Calculated properties

| Compound | Space group | Case | Method | one-dimensional root mean square displacement of barium atoms at 298 K (PBEsol) [Å] |
|---|---|---|---|---|
| BaPr2Cu2 | Cmmm | element: Ba | PBEsol, harmonic | 0.172 |